DFT results

We ran HISS on C_Si + H near the 4H-SiC/SiO2 interface (polar faces) (3.2 Å into the 4H-SiC from interface 1, the Si face, (0001), of 4H-SiC against SiO2) (remark: one site in one model; shallow levels aren't counted; the passivant doesn't stay bonded at the defect) and found that its stable charge with the Fermi level at the VBM of 4H-SiC is 1 e and its stable charge with the Fermi level at the CBM of 4H-SiC is -1 e.